Simulation summary

compound & method & remark & result \\
\hline
amorphous Ta59Sr18Zr18Si5 oxide & r2SCAN+rVV10 & a learned potential made the glass & mean Born charge (O) -2.36 e; mean Born charge (Si) 3.68 e; mean Born charge (Sr) 2.68 e; mean Born charge (Ta) 5.77 e; mean Born charge (Zr) 5.14 e \\
amorphous 37B2O3·42.5SiO2·20.5TiO2 & r2SCAN+rVV10 & a learned potential made the glass & mean Born charge (B) 2.37 e; mean Born charge (O) -1.69 e; mean Born charge (Si) 3.46 e; mean Born charge (Ti) 3.98 e \\
amorphous 60ZrO2·40TiO2 & r2SCAN+rVV10 & a learned potential made the glass & mean Born charge (O) -2.59 e; mean Born charge (Ti) 4.96 e; mean Born charge (Zr) 5.32 e \\
amorphous 24.2La2O3·41HfO2·34.8ZrO2 & r2SCAN+rVV10 & a learned potential made the glass & mean Born charge (Hf) 4.86 e; mean Born charge (La) 4.23 e; mean Born charge (O) -2.58 e; mean Born charge (Zr) 5.01 e \\
amorphous 57.1In2O3·33.3Ga2O3·9.5SnO2 & r2SCAN+rVV10 & a learned potential made the glass & mean Born charge (Ga) 2.97 e; mean Born charge (In) 3.30 e; mean Born charge (O) -2.11 e; mean Born charge (Sn) 3.98 e \\
amorphous 78.8SiO2·12.7Al2O3·8.5B2O3 & r2SCAN+rVV10 & a learned potential made the glass; the cells have voids & mean Born charge (Al) 2.67 e; mean Born charge (B) 2.18 e; mean Born charge (O) -1.61 e; mean Born charge (Si) 3.19 e \\
amorphous 35.2Ta2O5·59.2TiO2·5.6Nb2O5 & r2SCAN+rVV10 & a learned potential made the glass & mean Born charge (Nb) 6.31 e; mean Born charge (O) -2.58 e; mean Born charge (Ta) 6.52 e; mean Born charge (Ti) 5.10 e \\
amorphous 75SiO2·16.2B2O3·8.8Al2O3 & r2SCAN+rVV10 & a learned potential made the glass & mean Born charge (Al) 2.66 e; mean Born charge (B) 2.22 e; mean Born charge (O) -1.59 e; mean Born charge (Si) 3.20 e \\
amorphous 72.6SnO2·12.7In2O3·8.9Ga2O3·5.7Al2O3 & r2SCAN+rVV10 & a learned potential made the glass & mean Born charge (Al) 3.00 e; mean Born charge (Ga) 3.07 e; mean Born charge (In) 3.35 e; mean Born charge (O) -2.06 e; mean Born charge (Sn) 4.06 e \\
a-Hf0.89Al0.11O1.803N0.095 & r2SCAN+rVV10 & a learned potential made the glass & mean Born charge (Al) 3.01 e; mean Born charge (Hf) 4.95 e; mean Born charge (N) -3.08 e; mean Born charge (O) -2.47 e \\
amorphous 52.5TiO2·25Ta2O5·13.7SiO2·8.8BaO & r2SCAN+rVV10 & a learned potential made the glass & mean Born charge (Ba) 2.96 e; mean Born charge (O) -2.42 e; mean Born charge (Si) 3.93 e; mean Born charge (Ta) 6.29 e; mean Born charge (Ti) 4.91 e \\
amorphous 63.9SiO2·19Na2O·17B2O3 & r2SCAN+rVV10 & a learned potential made the glass & mean Born charge (B) 2.07 e; mean Born charge (Na) 1.07 e; mean Born charge (O) -1.57 e; mean Born charge (Si) 3.11 e \\
a-B0.7Al0.3O0.879N0.414 & r2SCAN+rVV10 & a learned potential made the glass & mean Born charge (Al) 2.77 e; mean Born charge (B) 2.11 e; mean Born charge (N) -1.96 e; mean Born charge (O) -1.71 e \\
amorphous 59ZrO2·41SiO2 & r2SCAN+rVV10 & a learned potential made the glass & mean Born charge (O) -2.18 e; mean Born charge (Si) 3.55 e; mean Born charge (Zr) 4.88 e \\
amorphous Ge48Se40Te12 & r2SCAN+rVV10 & a learned potential made the glass & mean Born charge (Ge) 2.14 e; mean Born charge (Se) -2.04 e; mean Born charge (Te) -1.72 e \\
amorphous 57Ta2O5·43Al2O3 & r2SCAN+rVV10 & a learned potential made the glass & mean Born charge (Al) 3.18 e; mean Born charge (O) -2.19 e; mean Born charge (Ta) 5.55 e \\
a-Si0.58Al0.42O0.632N0.772 & r2SCAN+rVV10 & a learned potential made the glass & mean Born charge (Al) 2.77 e; mean Born charge (N) -2.28 e; mean Born charge (O) -1.97 e; mean Born charge (Si) 3.19 e \\
amorphous 62.2ZnO·26.7SnO2·11.1Ga2O3 & r2SCAN+rVV10 & a learned potential made the glass & mean Born charge (Ga) 2.92 e; mean Born charge (O) -2.04 e; mean Born charge (Sn) 3.91 e; mean Born charge (Zn) 2.15 e \\
a-As44Se56 & r2SCAN+rVV10 & a learned potential made the glass & mean Born charge (As) 1.50 e; mean Born charge (Se) -1.18 e \\
amorphous 49.3Al2O3·32.8MgO·17.9ZrO2 & r2SCAN+rVV10 & a learned potential made the glass & mean Born charge (Al) 2.75 e; mean Born charge (Mg) 2.05 e; mean Born charge (O) -1.94 e; mean Born charge (Zr) 4.49 e \\
amorphous 56.2Ta2O5·43.8BaO & r2SCAN+rVV10 & a learned potential made the glass & mean Born charge (Ba) 2.88 e; mean Born charge (O) -2.33 e; mean Born charge (Ta) 5.61 e \\
amorphous 77SiO2·23MgO & r2SCAN+rVV10 & a learned potential made the glass & mean Born charge (Mg) 1.97 e; mean Born charge (O) -1.61 e; mean Born charge (Si) 3.14 e \\
amorphous 87.6HfO2·12.4Ta2O5 & r2SCAN+rVV10 & a learned potential made the glass & mean Born charge (Hf) 5.08 e; mean Born charge (O) -2.50 e; mean Born charge (Ta) 5.86 e \\
amorphous Zn53Sn38Ga9 oxide & r2SCAN+rVV10 & a learned potential made the glass & mean Born charge (Ga) 2.99 e; mean Born charge (O) -2.06 e; mean Born charge (Sn) 3.95 e; mean Born charge (Zn) 2.19 e \\
amorphous Sn63In37 oxide & r2SCAN+rVV10 & a learned potential made the glass & mean Born charge (In) 3.38 e; mean Born charge (O) -2.11 e; mean Born charge (Sn) 4.07 e \\
amorphous In45Ga28Ge27 oxide & r2SCAN+rVV10 & a learned potential made the glass & mean Born charge (Ga) 2.97 e; mean Born charge (Ge) 3.52 e; mean Born charge (In) 3.28 e; mean Born charge (O) -1.98 e \\
a-Ga30Ge25Te12Se33 & r2SCAN+rVV10 & a learned potential made the glass & mean Born charge (Ga) 2.27 e; mean Born charge (Ge) 0.93 e; mean Born charge (Se) -2.13 e; mean Born charge (Te) -1.72 e \\
amorphous 49.1ZnO·28.2SnO2·12.9Al2O3·9.8In2O3 & r2SCAN+rVV10 & a learned potential made the glass & mean Born charge (Al) 2.81 e; mean Born charge (In) 3.22 e; mean Born charge (O) -2.03 e; mean Born charge (Sn) 3.96 e; mean Born charge (Zn) 2.15 e \\
amorphous 68.3SiO2·22Al2O3·9.8MgO & r2SCAN+rVV10 & a learned potential made the glass & mean Born charge (Al) 2.70 e; mean Born charge (Mg) 2.07 e; mean Born charge (O) -1.67 e; mean Born charge (Si) 3.15 e \\
amorphous 78ZrO2·22Ta2O5 & r2SCAN+rVV10 & a learned potential made the glass & mean Born charge (O) -2.56 e; mean Born charge (Ta) 6.01 e; mean Born charge (Zr) 5.30 e \\
amorphous 39.9In2O3·35HfO2·25.2ZnO & r2SCAN+rVV10 & a learned potential made the glass & mean Born charge (Hf) 4.88 e; mean Born charge (In) 3.27 e; mean Born charge (O) -2.26 e; mean Born charge (Zn) 2.14 e \\
amorphous Al53Si39B8 oxynitride with 34% N & r2SCAN+rVV10 & a learned potential made the glass & mean Born charge (Al) 2.76 e; mean Born charge (B) 2.04 e; mean Born charge (N) -2.16 e; mean Born charge (O) -1.88 e; mean Born charge (Si) 3.17 e \\